Computed values

ordered Sn0.5Si0.5BiTe3 in P31m | revPBE0 (remark: doubtful: it includes the strain energy of another functional's geometry) | energy of mixing ΔE_mix (reference states: SnBiTe3 and SiBiTe3, both in space group P-31m): 7.351 meV/atom